First-principles data

HSE06 hybrid DFT run on monoclinic HfO₂, Lu–Nb complex (Lu(Hf)–Nb(Hf)) finished: (+1/0) level relative to the valence band maximum = 0.28 eV, (+1/0) level's depth below the conduction band minimum = 5.41 eV, (0/-1) level relative to the valence band maximum = 4.02 eV, (0/-1) level's depth below the conduction band minimum = 1.67 eV, (-1/-2) level relative to the valence band maximum = 4.76 eV, (-1/-2) level's depth below the conduction band minimum = 0.93 eV
HSE06 hybrid DFT run on Zn₄InGaO₇ [P6₃/mmc], (0001)-oriented surface, a half-occupied layer of GaO termination above O, from the bulk band edges finished: ionization energy = 7.13 eV
r2SCAN+rVV10 run on hexagonal ZnIn₂S₄ [P3̄m1], (0001)-oriented surface, S termination above In, from the bulk band edges finished: ionization energy = 4.94 eV
r2SCAN+rVV10 run on stannite Ag₂CdSnS₄, (103)-oriented surface, Ag termination above S, from the bulk band edges finished: electron affinity χ = 5.13 eV
r2SCAN+U run on MnSnF₆ [R3̄], (011̄2)-oriented surface, F termination above 2 F finished: surface relaxation Δz of the outer F atoms (relative to the slab center, outward positive) = 0.02 angstrom
r2SCAN meta-GGA run on Sr₄CaO₅ [I4/m], (310)-oriented surface, Sr₄CaO₅ termination above Sr₄CaO₅ finished: calculated forbidden gap width at the crystal surface = 3.02 eV
r2SCAN meta-GGA run on HoOs₂Si₂ [I4/mmm], (001)-oriented surface, a half-occupied layer of Ho termination above Si finished: surface relaxation Δz of the outer Ho atoms (relative to the slab center, outward positive) = -0.46 angstrom
r2SCAN with HSE06 band edges run on Ruddlesden-Popper Ba₂SnO₄ [I4/mmm], Al substitutional on Sn (remark: further charges may be stable) finished: (0/-1) level relative to the valence band maximum = 1.35 eV, (0/-1) level's depth below the conduction band minimum = 3.02 eV
r2SCAN with HSE06 band edges run on Ca₂Zr₃O₈ [C2/m], O vacancy, Wyckoff position 4i (0.4, 0, 0.57) (remark: further charges may be stable) finished: (+2/+1) level relative to the valence band maximum = 3.48 eV, (+2/+1) level's depth below the conduction band minimum = 1.91 eV, (+1/0) level relative to the valence band maximum = 4.45 eV, (+1/0) level's depth below the conduction band minimum = 0.95 eV
HSE06 hybrid DFT run on La(CN₂)F [Cmcm], F interstitial finished: (0/-1) level relative to the valence band maximum = 0.20 eV, (0/-1) level's depth below the conduction band minimum = 3.75 eV
r2SCAN meta-GGA run on orthorhombic W₂C, dilute limit of Pt doping (remark: it replaces W) finished: solution energy referenced to the solute chemical potential at saturation = 2.10 eV, misfit volume ΔV = 1.7 Å³ per solute atom
HSE06 hybrid DFT run on Sr5Al2Sb6 [Pnma], Sb vacancy, site 4c at 0.5 0.25 0.91 (remark: further charges may be stable) finished: (+1/-1) level relative to the valence band maximum = 1.23 eV, (+1/-1) level's depth below the conduction band minimum = 0.06 eV
r2SCAN with HSE06 band edges run on Be₂TeS [I4̄2d], vanadium substitutional on Be (remark: further charges may be stable) finished: number of singly occupied orbitals in the +1 charge state = 2, number of singly occupied orbitals in the 0 charge state = 3, number of singly occupied orbitals in the -1 charge state = 4
r2SCAN+rVV10 with HSE06 band edges run on Ca₂MgAs₂ [Cmc2₁], Mg interstitial (remark: further charges may be stable) finished: (+2/+1) level relative to the valence band maximum = 1.81 eV, (+2/+1) level's depth below the conduction band minimum = 0.09 eV, (+1/0) level relative to the valence band maximum = 1.87 eV, (+1/0) level's depth below the conduction band minimum = 0.02 eV
r2SCAN meta-GGA run on ScFe₄P₂ [P4₂/mnm], neutral Fe vacancy, under iron-rich conditions finished: formation energy before relaxation = 1.30 eV, ΔM_tot = -2.3 μB
DD-RSH-CAM run on La2ZnPtO6 [P21/c], O vacancy, site 4e at 0.35 0.21 0.05 (remark: further charges may be stable) finished: (+2/+1) level relative to the valence band maximum = 0.87 eV, (+2/+1) level's depth below the conduction band minimum = 3.40 eV, (+1/0) level relative to the valence band maximum = 1.67 eV, (+1/0) level's depth below the conduction band minimum = 2.59 eV
r2SCAN meta-GGA run on Ba₅Pt₂O₉ [P321] finished: V/N = 16.7 A^3/atom
r2SCAN meta-GGA run on Hg(OH)F [P212121], (001) surface, ending in Hg over OHF, from the bulk band edges finished: ionization energy = 6.66 eV
r2SCAN meta-GGA run on antiperovskite Y₃SnC, (100)-oriented surface, YSn termination above Y₂C finished: work function φ = 3.02 eV
r2SCAN with HSE06 band edges run on RbAg₃S₂ [C2/m], Cl substitutional on S, 4i site, fractional coordinates 0.48, 0, 0.77, growth regime where this defect forms most readily finished: defect formation energy of the +1 charge state for EF at the valence band edge = 0.57 eV, defect formation energy of the 0 charge state for EF at the valence band edge = 1.69 eV, defect formation energy of the -1 charge state for EF at the valence band edge = 3.06 eV
r2SCAN+rVV10 run on NbF4 [I4/mmm] finished: energy of exfoliation = 27.9 meV/Å^2, energy cost per atom of exfoliating a layer = 93 meV per atom, ionisation energy of the monolayer = 6.22 eV, monolayer EA = 4.84 eV
r2SCAN meta-GGA run on HoPtAl [Pnma], (101)-oriented surface, HoPt termination above Ho finished: surface relaxation Δz of the outer Pt atoms (relative to the slab center, outward positive) = -0.27 angstrom, surface relaxation Δz of the outer Ho atoms (relative to the slab center, outward positive) = -0.08 angstrom
r2SCAN meta-GGA run on SrRhTeO₆ [P312], (101̄0)-oriented surface, SrO₂ termination above Rh and, on the other side, Te termination above 2 O finished: average surface energy = 1.25 J/m2, tensile surface stress averaged over both faces and all in-plane directions = 0.0 N/m
r2SCAN+rVV10 run on Ag₂Al₂TeSe₃ [C2], (110)-oriented surface, Ag termination above Se, from the bulk band edges finished: ionization energy = 5.74 eV
r2SCAN with HSE06 band edges run on Ba₂Ho(BO₃)₂Cl [P2₁/m], Si substitutional on B, Wyckoff 2e, x = 0.62, y = 0.25, z = 0.27 (remark: 4f levels left out) finished: (+1/0) level relative to the valence band maximum = 4.29 eV, (+1/0) level's depth below the conduction band minimum = 1.53 eV, (0/-1) level relative to the valence band maximum = 4.37 eV, (0/-1) level's depth below the conduction band minimum = 1.45 eV
HSE06 hybrid DFT run on rhombohedral LaAlO₃, Hf–vacancy complex (Hf(Al)–V(Al)) (remark: the host may rearrange around Hf_Al–v_Al(+2)) finished: total magnetic moment in charge state +2 = 2 μB
r2SCAN+rVV10 with HSE06 band edges run on Mg₂Ga₂SeS₄ [P3̄m1], Li substitutional on Mg, in the growth limit that most favours this defect finished: defect formation energy of the 0 charge state for EF at the valence band edge = 1.02 eV, defect formation energy of the -1 charge state for EF at the valence band edge = 1.18 eV
r2SCAN with HSE06 band edges run on Cu₂HgSiTe₂S₂ [C2], Hg vacancy, in the growth limit that most favours this defect (remark: further charges may be stable) finished: defect formation energy of the -1 charge state for EF at the valence band edge = 1.40 eV, defect formation energy of the -2 charge state for EF at the valence band edge = 1.60 eV
r2SCAN meta-GGA run on Ti₂CoPd [P4/mmm], (102)-oriented surface, Ti₂CoPd termination above Ti₂CoPd finished: work function φ = 4.04 eV
r2SCAN meta-GGA run on Mg₅Pd₁₀Si₁₆ [F4̄3m], (100)-oriented surface, Pd termination above 4 Si finished: surface relaxation Δz of the outer Pd atoms (relative to the slab center, outward positive) = -0.35 angstrom
r2SCAN+U run on Ca₂CoWO₆ [P2₁/c], (010)-oriented surface, O termination above O, from the bulk band edges finished: electron affinity χ = 3.47 eV
r2SCAN meta-GGA run on Fe₃Co₄Ga [P4/mmm], (100)-oriented surface, FeCo₂Ga termination above Fe₂Co₂ and, on the other side, Fe₂Co₂ termination above FeCo₂Ga finished: average surface energy = 2.50 J/m2, tensile surface stress averaged over both faces and all in-plane directions = 2.3 N/m